Simulation summary

cubic RuPdAs(110) surface (space group F-43m, no. 216), slab thickness = 10.1 Å | r2SCAN meta-GGA | surface energy: 1.5 J/m²
tetragonal Sr$_2$TeH$_2$(100) surface (space group I4/mmm, no. 139), slab thickness = 8.2 Å | r2SCAN+D3(BJ)-ATM+SOC (remark: doubtful: it includes the strain energy of another functional's geometry) | surface energy: 0.9 J/m²
tetragonal Co$_2$Pd$_2$Ni(110) surface (space group I4mm, no. 107), slab thickness = 3.7 Å | EAM (force field) | surface energy: 1.8 J/m²
monoclinic Sc$_2$AgGa$_2$(010) surface (space group C2/m, no. 12), slab thickness = 6.3 Å | rMS-RPBEl (remark: doubtful: it includes the strain energy of another functional's geometry) | surface energy: 1.4 J/m²
orthorhombic GdRu$_2$B$_2$(010) surface (space group Fddd, no. 70), slab thickness = 4.4 Å | r2SCAN meta-GGA | surface energy: 2.0 J/m²
hexagonal strontium telluride (SrTe) (space group P6$_3$/mmc, no. 194), (10-10) slab, slab thickness = 4.0 Å | DFT-LDA (remark: doubtful: it includes the strain energy of another functional's geometry) | surface energy: 0.5 J/m²
orthorhombic SrCuZn$_3$(100) surface (space group Cmcm, no. 63), slab thickness = 12.0 Å | r2SCAN meta-GGA | surface energy: 0.9 J/m²
orthorhombic IrIn$_2$O$_6$(001) surface (space group Pnnm, no. 58), slab thickness = 13.1 Å | r2SCAN meta-GGA | surface energy: 1.5 J/m²
FeRh2Pt (space group I-4m2), (100) surface, 5.7 Å film | vdW-DF-C09 (remark: doubtful: it includes the strain energy of another functional's geometry) | surface energy: 3.0 J/m²
trigonal Pt$_7$Ag$_2$(0001) surface (space group P-31m, no. 162), slab thickness = 20.7 Å | HSE06 hybrid DFT (remark: doubtful: it includes the strain energy of another functional's geometry) | surface energy: 1.3 J/m²
(010)-oriented Al₃GaInAs₅ surface (space group No. 8), thickness t = 4.1 Å | HSE06 hybrid DFT | surface energy: 0.6 J/m²
monoclinic LiBaGaP$_2$(001) surface (space group C2/m, no. 12), slab thickness = 8.3 Å | DFT-LDA (remark: doubtful: it includes the strain energy of another functional's geometry) | surface energy: 0.6 J/m²